First-principles data

Formula	System	Theory	Remark	log10 uptake-rate ratio, Ru(0001) over SiOCH, at 150 °C (lower bound)	Upper bound for the uptake rate on Ru(0001) relative to that on SiOCH, as log10, at 150 °C
bare Ru(0001) against SiOCH (modelled by methylated amorphous SiO2 with 2.8 Si-CH3 and 1.4 OH per nm²)	initial uptake of bis(ethylcyclopentadienyl)ruthenium with no inhibitor, precursor partial pressure 10 Pa	transition-state theory on rev-vdW-DF2//r2SCAN+rVV10 (no better than guessing on published processes)	this method missed its lab check on sticking probabilities; first steps on ideal surfaces, not a film's selectivity; one patch of a glass that a learned potential made; the limits are for a further step that takes 1 s or no time; the slab may have a lower form; this approach missed its lab check on selectivity; uptake on Ru(0001) may be too high; uptake on SiOCH may be too high	19.1	22.0